Relaxed structures from a DFT study of an O vacancy near the interface of Al2O3 on Ga-terminated GaAs(001)

They can include metastable forms and reference structures, such as a clean host or a free molecule. Learned potentials proposed many of the starting structures, and made any amorphous part.

A periodic cell (Al112As96Ga112H4O189), relaxed in HSE06:
513
Lattice="11.3358 11.3358 0 -11.3358 11.3358 0 -0.0466 0.1965 31.2178" pbc="T T T"
O 1.829 4.128 0.211
Ga -2.634 8.531 0.197
Ga 8.652 8.689 0.173
O 1.867 15.489 0.165
Ga 2.581 8.81 0.276
Ga -8.708 8.904 0.277
Ga -11.147 11.275 0.318
Ga 0.132 11.25 0.335
Ga 8.204 14.045 0.264
Ga -5.91 11.926 0.416
Ga 5.82 16.748 0.361
Ga 5.274 11.788 0.486
Ga -3.18 14.486 0.499
Ga 2.882 14.245 0.949
Ga -8.332 14.318 0.947
As -1.481 4.245 1.405
As 6.999 7.307 1.422
As 1.34 18.494 1.418
As 1.302 7.11 1.503
As -4.256 7.188 1.513
As -1.429 15.813 1.512
As -1.442 10.009 1.717
As -7.122 10.146 1.671
As 4.107 10.068 1.729
As 9.944 10.065 1.711
As -9.892 12.719 1.846
As 4.498 4.549 1.877
As 1.34 12.703 1.908
As 6.989 12.768 1.873
As -4.309 12.907 1.885
As 4.391 15.731 2
Ga -2.832 5.69 2.946
Ga -2.919 17.24 2.92
Ga -0.047 2.942 2.994
Ga 2.777 5.776 3.034
Ga -0.01 8.51 3.049
Ga -5.68 8.614 2.991
Ga 5.674 8.633 2.998
Ga -0.079 14.336 3.031
Ga 2.741 17.192 3.037
Ga 0.017 19.896 3.026
Ga -2.847 11.4 3.156
Ga 8.498 11.364 3.195
Ga -8.502 11.405 3.279
Ga 2.791 11.374 3.297
Ga -5.682 14.381 3.328
Ga 5.74 14.258 3.355
As -1.463 7.115 4.449
As 4.196 7.245 4.446
As -1.446 1.556 4.5
As 1.353 4.354 4.463
As -7.136 7.249 4.454
As -4.303 9.987 4.509
As -1.472 12.914 4.503
As 1.366 15.722 4.468
As -1.445 18.521 4.45
As -4.173 4.408 4.585
As 1.336 9.929 4.574
As 7.03 9.986 4.552
As 4.219 12.841 4.637
As -7.099 12.868 4.63
As -4.174 15.808 4.55
As 1.385 21.282 4.553
Ga -0.034 0.102 5.907
Ga -0.042 5.745 5.915
Ga -5.713 5.808 5.891
Ga 5.616 5.829 5.885
Ga -2.868 8.546 5.896
Ga 8.483 8.574 5.926
Ga -0.056 11.443 5.905
Ga 2.766 14.303 5.949
Ga -0.052 17.119 5.91
Ga -2.818 2.938 5.985
Ga 2.754 2.96 5.95
Ga -8.518 8.596 5.976
Ga 2.816 8.578 5.961
Ga -5.683 11.426 5.983
Ga 5.654 11.419 6.005
Ga -2.852 14.322 5.96
As 4.216 4.386 7.319
As -1.467 10.008 7.312
As 9.89 10.021 7.332
As 1.357 12.848 7.349
As 4.217 15.72 7.329
As 1.364 1.506 7.362
As -1.43 4.354 7.39
As -4.305 7.184 7.354
As 1.372 7.168 7.35
As 7.038 7.188 7.358
As -7.115 10.017 7.386
As 4.207 10.009 7.386
As -4.269 12.879 7.359
As 7.068 12.87 7.38
As -1.431 15.703 7.375
As 1.377 18.514 7.357
Ga -2.857 11.431 8.747
Ga -0.048 2.914 8.795
Ga -2.89 5.754 8.777
Ga 2.805 5.774 8.762
Ga -5.704 8.602 8.796
Ga -0.041 8.61 8.759
Ga 5.632 8.603 8.792
Ga -8.548 11.431 8.791
Ga 2.783 11.431 8.782
Ga 8.486 11.43 8.765
Ga -5.725 14.29 8.757
Ga -0.052 14.258 8.781
Ga 5.619 14.289 8.769
Ga -2.89 17.095 8.775
Ga 2.805 17.115 8.769
Ga -0.035 19.952 8.776
As 1.386 4.346 10.153
As -7.14 7.203 10.211
As -1.48 7.199 10.17
As 4.193 7.202 10.205
As -9.957 10.015 10.232
As -4.27 10.034 10.171
As 1.371 10.014 10.218
As 7.064 10.032 10.176
As -1.464 12.827 10.204
As 9.873 12.829 10.22
As -7.122 12.855 10.183
As 4.209 12.853 10.18
As -4.306 15.68 10.21
As 1.384 15.68 10.151
As 7.03 15.684 10.218
As -1.478 18.532 10.175
Ga -0.03 5.776 11.54
Ga -0.031 17.108 11.543
Ga 2.762 2.923 11.574
Ga -5.716 5.799 11.622
Ga 5.618 5.797 11.614
Ga -2.886 8.614 11.608
Ga 8.447 8.61 11.61
Ga -5.684 11.436 11.59
Ga -0.037 11.437 11.648
Ga 5.648 11.435 11.59
Ga -2.92 14.208 11.622
Ga 8.416 14.212 11.632
Ga 2.761 14.257 11.573
Ga -0.036 0.102 11.658
Ga 2.784 8.599 11.672
Ga 2.788 19.933 11.681
As -1.431 4.328 12.923
As -1.432 15.655 12.921
As 4.153 4.359 12.954
As 1.335 7.135 13.046
As -4.339 7.265 13.046
As 6.992 7.261 13.044
As -7.069 10.046 13.036
As 4.26 10.045 13.036
As 4.155 15.69 12.955
As 1.336 18.466 13.046
As 1.385 1.542 13.058
As -1.448 9.985 13.051
As -4.333 12.807 13.103
As 6.998 12.806 13.104
As 1.384 12.873 13.055
As -1.452 21.318 13.053
Ga -2.841 5.768 14.25
Ga -2.847 17.098 14.243
Ga -0.057 2.994 14.44
Ga -8.447 11.497 14.436
Ga 2.885 11.495 14.442
Ga -5.849 14.291 14.401
Ga -0.058 14.322 14.442
Ga 5.488 14.289 14.408
Ga 2.782 17.043 14.448
Ga 2.78 5.712 14.45
Ga -0.025 8.59 14.496
Ga -2.892 11.323 14.493
Ga 8.437 11.322 14.492
Ga -0.027 19.92 14.492
Ga -5.778 8.625 14.587
Ga 5.55 8.621 14.587
As -4.346 4.451 15.582
As -4.353 15.788 15.582
As -1.495 7.055 15.837
As -9.752 9.956 15.775
As 1.579 9.961 15.789
As -1.466 12.835 15.809
As 9.87 12.837 15.798
As -1.499 18.383 15.826
As 3.999 7.218 15.892
As 4.008 18.55 15.883
As 1.357 4.324 15.962
As -7.226 12.991 15.988
As 4.113 12.987 15.997
As 1.365 15.649 15.959
As -4.24 9.958 16.081
As 7.086 9.96 16.082
Ga -3.132 14.231 16.899
Ga 8.213 14.23 16.899
Ga -5.72 5.834 17.04
Ga 5.611 5.837 17.044
Ga -11.116 11.525 16.961
Ga 0.218 11.525 16.985
Ga -5.528 11.733 17.21
Ga 5.807 11.733 17.233
Ga 0.156 5.984 17.342
Ga 0.154 17.304 17.325
Ga -3.14 19.363 17.34
Ga -3.132 8.027 17.357
Ga 2.369 2.72 17.603
Ga 2.375 14.051 17.61
Ga 2.628 8.587 17.699
Ga 2.633 19.906 17.677
O 0.892 7.687 17.931
O -4.363 13.119 17.895
O 6.989 13.111 17.894
O 0.894 19.007 17.906
O -4.675 7.166 17.962
O 6.654 7.174 17.959
H 5.012 16.109 18.039
H -6.318 16.118 18.058
O -10.055 12.565 18.18
O 1.287 12.567 18.196
O -0.174 10.411 18.448
O -0.178 21.738 18.416
O -2.643 3.687 18.47
O -2.655 15.028 18.469
O -7.04 8.367 18.647
O 4.289 8.372 18.664
O -6.546 11.2 18.669
O 4.785 11.221 18.702
Al -0.241 8.707 18.843
Al -0.242 20.033 18.803
O -0.098 5.084 18.938
O -1.919 8.016 18.881
O -0.095 16.398 18.919
O -1.92 19.343 18.856
O 2.814 3.88 18.999
O 2.818 15.207 19.013
O -9.03 9.971 19.206
O 2.315 9.982 19.22
Al -5.533 7.604 19.547
Al -10.237 11.279 19.537
Al -3.811 13.775 19.504
Al 7.533 13.768 19.503
Al 5.806 7.609 19.551
Al 1.111 11.284 19.562
Al -1.326 3.877 19.696
Al -1.324 15.2 19.684
Al -7.332 9.727 19.776
Al 4.016 9.741 19.794
Al 1.359 4.753 20.142
Al -6.135 12.1 20.081
Al 5.199 12.114 20.121
O -4.973 15.114 20.103
O 6.368 15.103 20.087
Al -6.976 15.368 20.083
Al 4.369 15.367 20.096
Al 1.365 16.073 20.125
O 4.915 17.374 20.239
O 4.907 6.064 20.257
O 1.852 6.599 20.31
O -4.43 12.072 20.315
O 6.908 12.079 20.323
O -2.222 13.627 20.306
O 9.112 13.642 20.326
O 1.876 17.916 20.28
O 0.319 3.174 20.361
O -4.007 6.902 20.411
O -5.275 9.287 20.443
O 6.047 9.296 20.44
O 0.322 14.492 20.355
O -4.003 18.229 20.403
Al -2.47 7.687 20.595
O -0.034 8.602 20.623
Al -2.468 19.017 20.569
O -0.031 19.924 20.58
O -7.005 13.538 20.666
O 4.337 13.551 20.707
Al -4.126 5.191 20.813
O -0.452 11.27 20.803
O 10.87 11.264 20.764
Al -4.117 16.524 20.834
O -2.31 4.916 20.874
O -2.307 16.229 20.871
Al 3.442 6.707 21.042
O -9.517 12.213 20.985
O 1.84 12.211 21.008
Al 3.454 18.008 21.045
O -2.611 9.362 21.135
O 8.714 9.356 21.106
O -7.074 10.992 21.149
O -7.513 8.422 21.157
O 3.799 8.455 21.178
Al -4.023 10.484 21.193
Al 7.308 10.487 21.205
O 4.27 11.007 21.198
O 3.05 4.641 21.265
Al 9.715 12.443 21.35
O 3.067 15.974 21.287
Al 0.547 7.073 21.442
Al -1.623 12.449 21.353
Al 0.568 18.401 21.398
Al -0.948 9.799 21.637
O 0.293 16.624 21.635
Al -0.953 21.121 21.579
Al 0.872 2.201 21.671
O 0.286 5.294 21.677
Al 0.871 13.526 21.674
Al -7.976 12.476 21.769
Al 3.368 12.505 21.829
O -1.458 18.468 22.032
O -1.467 7.141 22.068
Al -6.333 9.249 22.239
O -2.796 11.57 22.226
O 8.547 11.558 22.225
Al 4.978 9.286 22.26
Al -1.367 5.268 22.408
Al -1.352 16.598 22.384
O -4.599 5.187 22.531
O -0.592 1.822 22.615
O -0.604 13.183 22.618
O -4.555 16.567 22.566
O 2.13 2.74 22.819
O -4.889 10.319 22.833
O 6.442 10.325 22.843
O 2.136 14.057 22.828
O 3.513 6.548 22.912
O 3.533 17.873 22.92
Al 2.954 4.471 23.017
O -5.316 7.862 23.045
O 5.999 7.883 23.028
Al 2.959 15.793 23.04
O 1.046 19.014 23.006
O 1.019 7.694 23.051
O -4.689 13.495 23.219
O -2.331 3.846 23.316
Al -5.963 6.168 23.323
Al 5.371 6.198 23.298
O 6.651 13.423 23.266
O -2.326 15.207 23.344
O -0.605 20.998 23.314
O -0.627 9.704 23.391
O -7.397 12.145 23.401
O 3.941 12.168 23.475
Al 7.215 15.11 23.509
O -6.703 15.722 23.544
O -7.641 9.385 23.592
O 3.667 9.393 23.625
Al -4.108 15.155 23.561
O 4.608 15.687 23.621
Al -3.735 11.666 23.723
Al 2.624 7.892 23.804
Al 7.64 11.673 23.751
Al -0.703 18.956 23.798
Al 2.633 19.236 23.793
Al -0.719 7.64 23.862
Al -1.511 2.445 23.994
O -0.732 5.839 24.044
Al -1.522 13.793 23.998
O -0.68 17.163 23.993
Al 7.113 8.85 24.082
Al -4.24 8.871 24.103
Al -6.07 12.985 24.154
O -9.865 11.989 24.257
O 1.432 12.004 24.299
Al 5.314 12.917 24.273
Al -8.284 10.874 24.443
Al 3.026 10.879 24.482
Al 0.362 21.976 24.462
Al 1.529 2.551 24.607
O 2.038 4.436 24.561
O -3.148 10.205 24.601
O 8.215 10.179 24.563
Al 0.315 10.666 24.585
Al 1.515 13.875 24.616
O 2.003 15.758 24.567
O -2.583 7.828 24.709
O -2.582 19.141 24.651
O -2.645 12.744 24.815
O 8.741 12.718 24.833
O -0.185 3.08 24.927
O -0.194 14.399 24.949
O 1.736 20.995 25.027
O -6.041 6.25 25.076
O 5.294 6.263 25.057
O 1.717 9.71 25.102
O -5.035 11.877 25.121
O 6.403 11.806 25.211
O 6.812 15.521 25.159
O -4.543 15.483 25.256
Al -6.353 15.76 25.316
Al -0.466 4.787 25.389
O -6.781 13.977 25.378
Al 5.007 15.756 25.398
Al -0.443 16.131 25.353
O 2.316 7.168 25.493
O 4.676 13.953 25.512
O 2.312 18.495 25.484
Al -1.884 20.702 25.483
O -0.341 8.185 25.608
O -5.277 8.944 25.622
O 6.094 8.919 25.622
Al -1.919 9.401 25.562
O -0.349 19.481 25.552
O -0.753 22.09 25.803
O -0.821 10.818 25.949
O -7.402 11.352 25.932
O 3.978 11.364 25.941
Al 2.247 5.434 26.03
Al 2.24 16.767 26.03
O -1.924 16.481 26.247
Al 1.285 19.76 26.221
O -1.943 5.091 26.326
Al -5.452 7.304 26.312
Al 5.862 7.291 26.339
Al 1.318 8.438 26.268
Al -3.742 12.54 26.257
O 1.993 2.274 26.354
Al -5.78 10.52 26.403
Al 5.632 10.486 26.369
Al 7.767 12.459 26.409
O 2.028 13.589 26.369
Al -2.358 7.069 26.505
Al -2.362 18.414 26.466
O 3.8 4.836 26.594
Al -7.643 13.047 26.572
Al 3.708 13.033 26.599
O 3.748 16.143 26.64
Al -3.725 4.538 26.715
O 0.625 5.197 26.729
O 0.616 16.538 26.73
O -3.984 6.473 26.812
Al -3.675 15.935 26.812
O -3.988 17.807 26.774
O 7.904 14.083 27.037
O -2.463 8.861 27.147
O -3.424 14.02 27.101
O -2.479 20.23 27.078
O -4.409 11.261 27.355
Al 10.51 11.067 27.526
O -6.683 7.159 27.56
O 6.663 11.454 27.608
O 4.7 7.156 27.673
Al -0.826 11.059 27.723
Al 0.882 2.268 27.786
O 2.098 8.952 27.788
O 4.819 9.788 27.845
O 9.052 11.995 27.784
Al 0.894 13.574 27.782
O 6.036 15.833 27.788
O 2.042 20.264 27.781
O -6.534 9.753 27.854
O -0.662 3.119 27.987
O -1.372 6.849 27.99
O -10.66 11.86 27.991
O -0.637 14.39 27.968
Al -0.932 16.512 28.039
O -1.357 18.262 27.951
Al -0.929 5.109 28.092
O 0.72 11.836 28.08
O -6.951 13.24 28.097
O -5.26 15.891 28.097
Al 4.468 5.418 28.191
O 4.365 12.983 28.207
Al 4.492 16.819 28.234
Al -7.651 8.394 28.267
Al -2.327 2.615 28.413
Al 3.761 8.472 28.415
O -2.216 11.959 28.369
Al -2.262 13.86 28.454
O -2.648 15.89 28.517
O -0.344 21.025 28.491
O -0.316 9.625 28.577
O -2.734 4.476 28.717
Al -1.698 19.869 28.748
Al -1.644 8.43 28.801
Al 4.84 11.274 28.763
Al -9.97 10.37 28.903
O 2.951 5.398 28.968
Al 1.461 10.299 28.954
Al -3.734 10.982 28.977
O 2.925 16.93 28.98
O 1.889 2.793 29.125
O 1.93 14.201 29.072
Al 7.69 11.426 29.211
Al -4.406 4.807 29.282
O -8.366 11.345 29.283
O 3.044 11.274 29.294
Al -6.825 10.473 29.413
Al -8.019 13.099 29.411
Al -4.14 15.478 29.38
Al 3.161 13.034 29.525
O 0.094 5.262 29.581
O 0.073 16.646 29.556
Al 1.722 4.525 29.748
O -2.989 9.525 29.686
O 8.423 9.825 29.701
Al 1.726 15.956 29.714
O -5.733 5.919 29.758
O 8.305 13.152 29.874
O -3.304 13.913 29.919
O -7.579 8.9 29.978
O -5.31 11.207 30.006
O 3.509 8.496 30.087
O 6.013 11.428 30.078
H -0.491 0.94 30.362
O -1.538 19.072 30.45
O -1.479 7.613 30.505
H -0.586 12.332 30.456
O 1.199 10.154 30.737
O 1.205 21.44 30.685
O 6.95 15.535 30.924
Ga 5.454 6.028 30.994
O -7.262 13.338 30.977
O 3.961 13.307 31.042
O -4.384 15.975 31.003
Ga -0.466 17.631 31.085
Ga -0.394 6.169 31.17
